Calculated properties

crystal & symmetry & system & functional & remark & E_form [eV/atom] \\
\hline
Sr2AlGeP & P21/m & - & PBEsol & - & -0.72 \\
TaSiTe & P4/nmm, no. 129 & two-dimensional structure, 1 layer thick & rVV10 & - & -0.21 \\
Pt-Ag compound Pt₃Ag₂ & I4/mmm, no. 139 & - & r2SCAN & - & 0.00 \\
Cd₄SeSPo₂ & I4̄, no. 82 & - & HSE06 & - & -0.57 \\
Ta-Nb-W compound Ta₄Nb₃W₃ & Amm2, no. 38 & - & mBEEF & doubtful: it includes the strain energy of another functional's geometry & -0.04 \\
Ti-Ta-Sn compound Ti₃TaSn₂ & P3̄m1, no. 164 & - & r2SCAN & - & -0.33 \\
Pd-Ag compound Pd₄Ag₅ & I4/mmm, no. 139 & - & MACE-MPA-0 (machine-learned potential) & - & -0.05 \\
In2AlGa5P6Sb2 & Cm & - & vdW-DF2 & doubtful: it includes the strain energy of another functional's geometry & -0.21 \\
HfMoN (hafnium molybdenum nitride) & P4/nmm, no. 129 & - & PBEsol & - & -1.26 \\
Sr-In compound SrIn₅ & P6/mmm, no. 191 & - & r2SCAN & - & -0.30 \\
CaMgS₂O₈ & P3̄m1, no. 164 & - & r2SCAN & - & -2.28 \\
SrRuRhP₂ (strontium ruthenium rhodium phosphide) & I4̄m2, no. 119 & - & LDA & doubtful: it includes the strain energy of another functional's geometry & -1.02 \\
BaAs₂P & C2/m, no. 12 & - & PBEsol & - & -0.65 \\
Y₂SSeH₂ & P3̄m1, no. 164 & - & WC & doubtful: it includes the strain energy of another functional's geometry & -1.58 \\
B3P2As & P3m1 & - & HSE06 & doubtful: it includes the strain energy of another functional's geometry & -0.35 \\
Ni5PtAl2 & I4/mmm & - & HSE06 & - & -0.58 \\
PtCo2CuAl4 & I4/mmm & - & r2SCAN & - & -0.60 \\
NbSn2S4Se2 & C2/m & sheet, 1 layer & r2SCAN+D3(BJ) & - & -0.61 \\
ZrMnPt2 & I4/mmm & - & LDA & doubtful: it includes the strain energy of another functional's geometry & -0.60 \\
Ni₆SnSe₂ (nickel tin selenide) & I4mm, no. 107 & - & SevenNet-0 (machine-learned potential) & - & -0.23 \\
Pd₄Ni₄Sn₃Ge (palladium nickel tin germanide) & Cm, no. 8 & - & HSE06 & doubtful: it relaxed to a cell whose proportions differ from the given one's by over 8% & -0.46 \\
Hf3Zr5N8 & P3m1 & - & r2SCAN+SOC & - & -1.89 \\
RbSbS₂ & P1̄, no. 2 & - & MACE-MPA-0 (machine-learned potential) & - & -0.74 \\
Fe₆AlGaSi₄ (iron aluminum gallium silicide) & P6/mmm, no. 191 & - & PBEsol & - & -0.40 \\